Calculated properties

Al/H co-substituted polar orthorhombic ZrO2, Al at 3.12% of the cation sublattice and H at 1.56% of the anion sublattice, 0 GPa, Zr31AlO63H quasirandom supercell, single configuration, single domain, 1-axis on the long axis, 3-axis on the polarization vector as defined from cubic fluorite; HSE06 (remark: not checked against measurements); piezoelectric tensor component d33 -2.1 pm/V; piezoelectric tensor component d31 -4.7 pm/V; piezoelectric tensor component d32 -2.4 pm/V; piezoelectric tensor component d15 -4.8 pm/V; piezoelectric tensor component d24 7.5 pm/V; film piezoelectric modulus d33,f under substrate clamping, along c -4.07 pm/V
amorphous GeS2, reaction Ge-S + NH3 → Ge-NH2 + H-S of one molecule with one Ge-S bond, at one 2.42 Å bond picked for a low product, with the attacked Ge bonded to 2 S, and the leaving S to 2 Ge at an angle of 89° to the bond, at the transition state; r²SCAN+rVV10 (remark: a learned potential made the glass; the highest of 2 saddles); net atomic charge on the attacked Ge (Bader) 1.03 e; atoms-in-molecules (AIM) net charge of the leaving sulfur -0.31 e; Bader charge on the N atom of the molecule -1.38 e; q_Bader(transferred H) 0.01 e
gas-phase dissociative ionization e⁻ + La(OH)(OiPr)2 → La(OH)(OiPr)⁺ + OiPr + 2 e⁻; ωB97M-V//ωB97X-D3(BJ) (remark: not checked against measurements); reaction threshold energy from thermochemistry at 0 K 9.49 eV
Ni3Si (Pm-3m), Pt diffusing by the vacancy mechanism, substituting for Ni, as a complex with a vacant Ni site; r2SCAN; Bader charge on Pt in the most stable configuration -1.09 e; Pt magnetic moment in the lowest-energy configuration 0 μB; relaxation volume in the lowest-energy state 2.6 Å^3; shortest Pt-Si distance in the lowest-energy state 2.43 angstrom; shortest Pt-Ni distance in the lowest-energy state 2.49 angstrom